Calculated properties

## tetragonal intermetallic Ta$_2$WRu (P4/mmm, No. 123), uniaxial ε_[110] = +3%, ε$_⊥$ = 0
LDA results
average DOS within approximately ±0.2 eV of the Fermi level: 0.472 states/eV per atom

## orthorhombic Mg$_3$NiO$_8$Si$_2$ (Pmc2$_1$, No. 26)
r2SCAN results
largest on-site spin moment: 1.712 μB

## cubic BaBiNaO$_6$Zr (F$\bar{4}$3m, No. 216)
LDA results
E$_f$: -2.55 eV per atom

## trigonal ordered Sn$_{0.25}$Ge$_{0.5}$Si$_{0.25}$O$_2$ (P3, No. 143)
LDA results
calculated smallest valence-to-conduction band gap at the same k-point: 2.894 eV

## hexagonal intermetallic NbMoPt$_6$ (P$\bar{6}$m2, No. 187), -1% strain applied along the [0001] axis
r2SCAN results
average DOS within approximately ±0.2 eV of the Fermi level: 0.550 states/eV per atom
energy difference ΔE with respect to the unstrained lattice: 1.748 meV/atom
tension-positive uniaxial stress: -3.429 GPa

## InGaSeTe (R3m), +1.5% biaxial strain in the (0001) plane
r2SCAN results
calculated energy band gap: 0.47 eV

## B2 CuTi (Pm$\bar{3}$m, No. 221)
PBEsol results
total magnetic moment per atom: 0.44 Bohr magnetons per atom

## tetragonal OSb$_2$Se$_2$ (P4/nmm, No. 129), uniaxial ε_[100] = -3%, ε$_⊥$ = 0
PBE+D3(BJ) results
average nearest-neighbor distance: 2.490 Å
minimum first-shell distance around O: 2.280 Å
distance from O to its farthest first-shell neighbor: 2.318 Å

## SnSi3C4 (P-43m), -1% uniaxial strain along [111]
PET-MAD-S 1.6 (machine-learned potential) results
remark: without LO-TO splitting
highest Γ-point phonon frequency: 835 cm⁻¹

## orthorhombic ordered Zr$_{0.5}$Ti$_{0.5}$O$_2$ (Cmmm, No. 65), -2% biaxial strain parallel to (001)
rigid-ion Morse (force field) results
volume: 11.3 Å3/atom

## rhombohedral cadmium manganese titanium oxide CdMnTi$_2$O$_6$ (R3, No. 146)
LDA+U results
remark: doubtful
m$_h$* (harmonic average over directions): 4.535 m_0

## trigonal platinum nickel germanide PtNiGe (P3m1, No. 156)
PET-OMat-S (machine-learned potential) results
remark: without LO-TO splitting
highest Γ-point phonon frequency: 260 cm⁻¹